Computed values

| compound | symmetry | method | remark | formation enthalpy [eV per atom] |
|---|---|---|---|---|
| orthorhombic Ca₄ZnCu₅Sn₂ | Amm2 | r²SCAN | - | -0.29 |
| triclinic C₅H₆N₂S₅ | P1̄ | OFR2 | doubtful: it includes the strain energy of another functional's geometry | -0.01 |
| TaTiPt10 | Pmmm | LDA | doubtful: it includes the strain energy of another functional's geometry | -0.56 |
| Sc3In3SnSe8 | R-3m | MACE-MPA-0 (machine-learned potential) | - | -1.02 |